First-principles data

Calculations on the Nb-Au compound NbAu3 (P4/mmm, tetragonal) with GGA-PBEsol yield an elastic Debye temperature of 222.1 K. With PET-OMat-S (machine-learned potential), we obtain for NaCaClBr2 (Cmcm, orthorhombic) an elastic Debye temperature of 156.1 K. With GGA-PBEsol, we obtain for Cu2CrGaO4 (copper chromium gallium oxide) (C2/m, monoclinic) an elastic Debye temperature of 472.9 K. Calculations on ScAgSe2 (scandium silver selenide) (P-421m, tetragonal) with LDA yield an elastic Debye temperature of 283.2 K.